First-principles data

rVV10+SOC gives Pb2NiF6 (P-3) an electron effective mass m* of 2.37 m0. DFT-PBEsol predicts that Sr6Ca2N4Se (R3m) (remark: doubtful: the gap is so narrow that the bands may be inverted) has an electron effective mass m* of 0.85 m0. DFT (LDA) gives Ag2CdZn3AlGaS8 (P1) an electron effective mass m* of 0.16 m0. rMS-RPBEl gives Mg2Zn3S4Se (Imm2) an electron effective mass m* of 0.21 m0. DFT-PBEsol predicts that ScWN3 (Pmc21) has an electron effective mass m* of 0.52 m0. LAK predicts that Pb3Sn3S4Se2 (P3m1) (remark: doubtful: it relaxed to a cell whose proportions differ from the given one's by over 8%) has an electron effective mass m* of 0.30 m0. HISS gives La3YAg4Te8 (P1) an electron effective mass m* of 0.55 m0. DFT-r2SCAN gives K4Cu4Se3S (Imm2) an electron effective mass m* of 0.14 m0.